Simulation summary

Within r²SCAN ΔSCF on r²SCAN+rVV10 geometries, an O atom (bonded to H and C) of intact adsorbed CF3COOH on bare Ge(100) slab with p(2×2) dimer buckling (adsorption density 0.78 nm⁻²) (remark: not checked against measurements) is found to have a core-level O 1s binding-energy shift (relative to O bonded to H and C in gaseous CF3COOH) of -3.92 eV, an initial-state part of the O 1s shift (relative to O bonded to H and C in gaseous CF3COOH) of -1.63 eV and a final-state (screening) part of the O 1s shift (relative to O bonded to H and C in gaseous CF3COOH) of -2.29 eV. Within r²SCAN on r²SCAN+rVV10 geometries, a C atom (bonded to 2 H, N and C; one of 4 alike) of intact adsorbed Hf(NEtMe)4 on pristine Ir(111) (adsorption density 0.63 nm⁻²) (remark: a charge-transfer final state, so the main line may lie higher) is found to have a Bader charge of C (with the core hole, counting its charge) of -0.73 e and an adsorbate's gain of Bader electrons with the core hole (which overstates the charge transfer) of 0.53. Within PBEsol ΔSCF on r²SCAN+rVV10 geometries, an O atom (bonded to C, and to Hf of the surface; O-C 1.27 Å, O-surface Hf 2.20 Å) of intact adsorbed dicobalt hexacarbonyl tert-butylacetylene on clean (-111)-oriented monoclinic HfO2 surface (adsorption density 0.76 nm⁻²) (remark: not checked against measurements; at best metastable, as a reacted form is lower) is found to have a core-level O 1s binding-energy shift (relative to O bonded to C in gaseous CCTBA) of -2.99 eV. Within PBEsol, the band of the symmetric C-H stretch of CH3 bonded to N (6 modes per cell) at the reacting site before the step O-Mo(NMe2)3* → O-MoH(NMe2)2* + MeN=CH2 (earlier: Mo(NMe2)4 binds at O-H and loses NMe2 as HNMe2) on low-cristobalite SiO2(101) (single-silanol coverage: 4.9 nm⁻²) (A_cell = 1.6 nm²) (remark: such values missed their lab check in r2SCAN+rVV10) is found to have a harmonic wavenumber (intensity-weighted mean) of 2891 cm-1. Within DD-PBE0 on HSE06 geometries, a Mg–C defect pair (Mg_Al–C_Al) in corundum (aluminium oxide) (charge +1, spin 1/2, about C1 symmetry, nucleus: O with 3 Al at 1.77 to 1.87 Å, 2.61 Å from the atom with the most spin) is found to have an isotropic ¹⁷O hyperfine coupling a of -8.09 MHz, an axial ¹⁷O hyperfine coupling b (A∥ = a + 2b) of -5.00 MHz, a quadrupole coupling eQVzz/h of ¹⁷O of 3.84 MHz and a net spin on the atom (in its Voronoi cell) of 0.026 electrons. a ZrSe2-supported SnSSe layer (S-Sn-Se bottom to top) under the AbC AcB → AbC BaC sliding transition (stacking listed bottom to top, anions in uppercase, layers strained to a common in-plane lattice constant) was studied in rev-vdW-DF2 (remark: not checked against measurements; rough, as the gap is nearly or fully closed; sensitive to the choice of valence shells), where its interlayer binding energy (in AbC AcB stacking) equals 18.47 meV/Å², its sliding barrier (out of AbC AcB stacking) equals 22.03 meV per unit cell, its sliding barrier per area (out of AbC AcB stacking) equals 1.796 meV/Å², its sliding barrier (out of AbC BaC stacking) equals 10.76 meV per unit cell and its peak interlayer shear stress (out of AbC AcB stacking) equals 389 MPa. Within RPBE on r²SCAN geometries, vacancy-assisted Cr migration in iridium dioxide (P42/mnm, #136) (on the Ir sublattice, in a pair with one Ir vacancy) (remark: not checked against measurements) is found to have a solute-vacancy binding energy (positive if they attract) of 0.01 eV. the reaction SiCl3OCH(CH2N(CH3)2)(CH3)* → dmap* + SiCl3* on Ni/Si-terminated NiSi(010) (axes b < a < c) (dmap: 1-dimethylamino-2-propoxide) was studied in harmonic transition-state theory on rev-vdW-DF2 (remark: this method missed its lab check on barriers; the surface itself rearranges; it probably has a faster way to split; only an estimate, as no saddle converged), where its log10 of the forward rate constant in s⁻¹ (200 °C) equals 3.3, its log10 of the forward rate constant in s⁻¹ (300 °C) equals 4.8, its log10 of the forward rate constant in s⁻¹ (400 °C) equals 5.9, its log10 of the backward rate constant in s⁻¹ (300 °C, per site at unit coverages) equals -3.1 and its log10 of the reaction probability per collision from the gas (300 °C) equals -2.2.